DFT-LDA predicts that a neutral nitrogen vacancy ($\mathrm{V_{N}}$) (site 2 of 2) in phenacite-type Ge$_{3}$N$_{4}$ (28-atom cell) has a computed widest gap in the density of states around E$_{F}$ of 1.518 eV and a computed occupied-unoccupied gap of 0.000 eV. BLYP gives a neutral indium vacancy ($\mathrm{V_{In}}$) in orthorhombic MgInAlO$_{4}$ (magnesium indium aluminum oxide) (Imma, No. 74) (28-atom cell) a computed widest gap in the density of states around E$_{F}$ of 2.756 eV and a computed occupied-unoccupied gap of 0.000 eV. LAK predicts that monoclinic GaAl$_{4}$As$_{3}$Sb$_{2}$ (Cm, No. 8) has a computed widest gap in the density of states around E$_{F}$ of 1.063 eV and a computed occupied-unoccupied gap of 1.063 eV. HSEsol predicts that a neutral Cd-on-Pb antisite in PbCdPF (P4/nmm) (32-atom cell) has a computed widest gap in the density of states around E$_{F}$ of 0.955 eV and a computed occupied-unoccupied gap of 0.955 eV.